Computed values

r2SCAN on HSE06 geometries gives Ni at the Al position in sapphire (alumina) (charge -2, spin 1/2, about C1 symmetry, nucleus: O with 3 Al at 1.79 to 1.90 Å and 1 Ni at 2.24 Å, 2.24 Å from the atom with the most spin) (remark: in a test radical the isotropic part was over 25% off the all-electron value) an isotropic ¹⁷O hyperfine coupling a of -29.3 MHz and an axial ¹⁷O hyperfine coupling b (A∥ = a + 2b) of -4.94 MHz.

DD-RSH-CAM gives Ce at the Zr position in ordered Hf₀.₅Zr₀.₅O₂ [Cmmm] (remark: this charge state isn't settled) a distance from the Ce atom to its nearest neighbour, O (charge +2) of 2.09 Å and a displacement of the Ce atom from the lattice site (charge +2) of 0.50 Å.

LAK on r2SCAN geometries gives an O atom (bonded to 3 Ga; 2.36 Å from the defect) at interstitial H (charge -1; as H on metal; nearest metals Ga at 1.7 Å, In at 1.9 Å, Ga at 2.8 Å, Ga at 3.0 Å and Ga at 3.0 Å) in non-crystalline In–Ga–Zn oxide with [In]:[Ga]:[Zn] = 2:3:1 (remark: such values missed their lab check; a learned potential made the glass; usually not the lowest form at this charge) a quadrupole coupling C_Q of ¹⁷O of 4.92 MHz.

DD-PBE0 on HSE06 geometries gives a defect pair of Be at the B position and a N-on-B antisite in hexagonal boron nitride (at the measured lattice, charge 0, spin 1/2, about Cs symmetry, nucleus: N with 1 N at 1.38 Å and 2 B at 1.46 to 1.48 Å, 1.38 Å from the atom with the most spin) an isotropic ¹⁴N hyperfine coupling a of -0.54 MHz, an axial ¹⁴N hyperfine coupling b (A∥ = a + 2b) of 4.67 MHz, a quadrupole coupling eQVzz/h of ¹⁴N of 5.22 MHz and a net spin on the atom (in its Voronoi cell) of 0.073 electrons.

r2SCAN molecular dynamics predicts that the recoil ejection of SiF2(OH) from the surface of (101) face of α-cristobalite SiO₂ carrying 4.9 F per nm² and then 3.7 added HF per nm² (kick along the outward normal to the group SiF2(OH) as a whole, which has 1 Si-O bond to the surface and whose Si lies 1.03 Å below the highest atom, 1.63 nm² cell at 0 K) (remark: not checked against measurements; the threshold for a recoil of one of its atoms alone could be quite different) has a threshold recoil energy of 13.1 eV and a ratio of the threshold recoil energy to the frozen-atom removal energy of 1.96.

a collision-limit estimate on ωB97M(2)//PBE0-D3(BJ) gives the gas-phase reaction W(CO)5(CNMe) → W(CO)4(CNMe) + CO (CNMe: methyl isocyanide) (remark: not checked against measurements) a log10 of an upper bound on the high-pressure rate constant in s⁻¹ (200 °C) of -2.6, a log10 of an upper bound on the high-pressure rate constant in s⁻¹ (300 °C) of 1.1 and a log10 of an upper bound on the high-pressure rate constant in s⁻¹ (400 °C) of 3.7.

r²SCAN gives an O atom (bonded to 2 In and 1 Ga; 2.55 Å from the defect) at an O vacancy (charge +2; the missing O was bonded to 1 In, 1 Ga and 1 Zn; nearest metals Ga at 1.8 Å, Zn at 2.1 Å, In at 2.4 Å, Zn at 3.3 Å and In at 3.4 Å) in non-crystalline In–Ga–Zn oxide with [In]:[Ga]:[Zn] = 5:1:3 (remark: not checked against measurements; a learned potential made the glass; without the cell's charged background, about 0.2 eV higher per unit of positive charge; with the core hole its sign may differ) an initial-state O 1s binding-energy shift (relative to its element's mean in the defect-free film) of 0.26 eV and an initial-state O 1s binding-energy shift (relative to the same atom without the defect) of 0.23 eV.

PBE0-D3(BJ)//ωB97X-D3(BJ) predicts that the product complex for the gas-phase ligand-exchange reaction Nb(CH₃)₃Cl₂ + Zn(C₂H₅)₂ → Nb(C₂H₅)(CH₃)₃Cl + Zn(C₂H₅)Cl (singlet) (remark: not checked against measurements) has an enthalpy at 298 K relative to the separated reactants of -27.9 kJ/mol.

HSE06 ΔSCF gives a Ga atom (bonded to 4 O at 1.82 to 1.90 Å; 3.4 Å from the defect's centre; 1.2 Å into the amorphous InGaZnO4 from the interface) at an O vacancy with added H (charge +3; 0.4 Å into the amorphous InGaZnO4 from the interface) in a stack of amorphous InGaZnO₄ capped with amorphous Al₂O₃ (remark: atoms' shifts narrowly missed their lab check; one small model of the interface; includes a wider rearrangement of the stack; an unsure alignment; atoms move off their sites; the passivant doesn't stay bonded at the defect) a core-level Ga 2p binding-energy shift (relative to the same atom without the defect) of 0.78 eV.

DD-r2SCAN gives N at the O position in rutile germanium dioxide (net spin 0 μB at charge +5 and 1 μB at charge +4, in a metastable form at charge +5) (remark: it has rearranged away from the named sites; the same atoms are lower as another defect; an unsure charge correction) a transition level above valence band (+5/+4) of 0.46 eV and a transition level below conduction band (+5/+4) of 4.54 eV.

r²SCAN predicts that an In atom (bonded to 5 O; 3.35 Å from the defect) at interstitial H (charge +1; as a hydroxyl; nearest metals In at 2.5 Å, In at 2.7 Å, In at 2.9 Å, In at 3.2 Å and In at 3.3 Å) in amorphous oxide of In and Ga in the atomic ratio 3:1 (remark: such values missed their lab check, which had only other elements; a learned potential made the glass) has a quadrupole coupling C_Q of ¹¹⁵In of 214 MHz and a field-gradient asymmetry η of 0.34.

PBEsol on rescaled r2SCAN geometries predicts that a free-standing 3.02 nm thick (0001) film of MoP [P-6m2] (19 atomic layers, both faces Mo-terminated, with 5.5 F atoms/nm² adsorbed in an ordered layer on the top face, 300 K, current along [11-20]) (remark: not checked against measurements) has a ballistic conductance per width of 22.3 G₀/nm, a ballistic conductance per cross-sectional area of 0.575 ×10¹⁵ S/m², a ratio to the bulk's ballistic conductance per area of 0.915, a ratio to the bulk's conductivity (at the same constant relaxation time) of 0.583 and a ratio to the clean film's ballistic conductance (along the same crystal direction) of 0.926.

LAK on r2SCAN geometries gives an O atom (bonded to 1 In and 2 Zn at 1.97 to 2.08 Å) in amorphous oxide of In and Zn in the atomic ratio 1:5 (defect-free, quenched sample 6) (remark: such values missed their lab check; a learned potential made the glass) a quadrupole coupling C_Q of ¹⁷O of 2.87 MHz.

RPBE//r2SCAN+rVV10 predicts that the reaction OH* + H* → H2O(g) (recombinative desorption) at an adatom and the nearest rest atom (N-H and In-OH) on otherwise H-terminated InN(0001)-(2×2) with N adatoms (1.30 nm² cell) (remark: not checked against measurements) has a reaction energy (to the adsorbed products, before desorption) of 2.05 eV.

LDA predicts that substitutional Co on the Al site at the Σ5(210)[001] symmetric tilt grain boundary of CsCl-type NiAl (1.36 solute atoms per nm²) (remark: the functionals differ on the solute's moment) has a magnetic moment of the Co solute of 0.75 μB.

DD-r2SCAN gives a defect pair of Sc at the Al position and the Al vacancy in w-aluminum nitride (net spin 2 μB at charge +1 and 3 μB at charge 0, in a metastable form at charge 0) (remark: the spin is unsure; may be a broken-symmetry spin state; the pair isn't bound at some charges) a transition level above valence band (+1/0) of 1.58 eV and a transition level below conduction band (+1/0) of 5.07 eV.

r2SCAN+rVV10 predicts that an isolated Au adatom at the A-type step (square microfacet) of Ir(111) has an energy at the step's foot relative to the terrace of -0.873 eV.

HSE06 ΔSCF on r2SCAN+rVV10 geometries predicts that a C atom (bonded to O, and to Zr of the surface) of intact adsorbed CO on pristine monoclinic ZrO₂(1̄11) (coverage 0.75 per nm²) (remark: not checked against measurements; less sure, as electrons probably drifted into a level that the hole pulls down) has a core-level C 1s binding-energy shift (relative to C bonded to O in gaseous CO) of -2.00 eV.

r2SCAN on HSE06 geometries predicts that a defect pair of Al at the Si position and F at an interstitial site in 4H-silicon carbide (4H polytype, charge -1, spin 1/2, on the hexagonal site of Si, about C1 symmetry, nucleus: Si with 1 F at 1.83 Å and 4 C at 1.90 to 1.93 Å, 1.9 Å from the atom with the most spin) (remark: this charge is never the stable one; the isotropic part lacks core polarization) has an isotropic ²⁹Si hyperfine coupling a of 20.1 MHz and an axial ²⁹Si hyperfine coupling b (A∥ = a + 2b) of 0.97 MHz.

r2SCAN+rVV10 gives the reaction Si-H + NH3 → Si-NH2 + H2 of one molecule with one Si-H bond in silicon-rich amorphous SiN:H containing 13 at.% hydrogen (modeled as Si₅₂N₅₆H₁₆) (at one 1.49 Å bond picked as typical, with the attacked Si bonded to 1 H, 2 N and 1 Si, and the leaving H to 1 Si) (remark: this method missed its lab check on reaction energies; the glass is a bond-switching model) a free energy of reaction (each gas at 1 bar, with the by-product removed to the gas, 25 °C) of -0.60 eV, a free energy of reaction (each gas at 1 bar, with the by-product removed to the gas, 400 °C) of -0.47 eV and a free energy of reaction (each gas at 1 bar, with the by-product removed to the gas, 900 °C) of -0.35 eV.

HSE06 gives Sb on Zn's site in MgZnSe2 [P-4m2] (an ordered alloy) (remark: a charge may not be stable) a highest stable charge of 3 e.

HSE06 ΔSCF on r2SCAN geometries gives a Zn atom (neighbours O at 1.90, 1.97, 2.10 and 2.16 Å; nearest metal Zn at 2.74 Å; 2.33 Å from the defect) at an O vacancy (charge +2; the missing O was bonded to 2 In and 1 Zn; nearest metals Zn at 2.3 Å, In at 2.5 Å, In at 2.9 Å, Zn at 3.2 Å and In at 3.2 Å) in amorphous oxide of In and Zn in the atomic ratio 5:1 (remark: not checked against measurements; a learned potential made the glass; without the cell's charged background, about 0.2 eV higher per unit of positive charge) a core-level Zn 2p binding-energy shift (relative to its element's mean in the defect-free film) of 0.93 eV.

rev-vdW-DF2//r2SCAN+rVV10 predicts that the reaction Al(CH3COO)2* + F* → AlF(CH3COO)2(g) at the added Al atom (originally bonded to 5 F) on α-AlF3(01-12) with one added AlF3 unit (1.92 nm² cell) (remark: not checked against measurements) has a desorption energy of the etch product of 3.83 eV.

HSE06 gives N on O's site next to Si on Ga's site in InGaZnO4 [P2/m] (with its cations ordered, on the O site with 2 Ga + 2 Zn neighbours at a mean 2.03 Å, net spin 1 μB at charge +1 and 0 μB at charge 0) (remark: such energies were too low in their lab check) a vertical emission energy if radiative (electron capture at charge +1) of 0.24 eV, a vertical photoionization energy (electron release from charge 0) of 2.62 eV, a vertical emission energy if radiative (hole capture at charge 0) of 0.40 eV and a vertical photoionization energy (hole release from charge +1) of 2.78 eV.